DFT results

Q: What does PBEsol0 give for In$_2$Ga$_2$PAs$_3$ (R3m, #160)?
A: The calculated minimum vertical band gap is 1.006 eV.

Q: What does r²SCAN give for RhBr3 (C2/m) (at 1 GPa)?
A: The calculated minimum vertical band gap is 1.585 eV.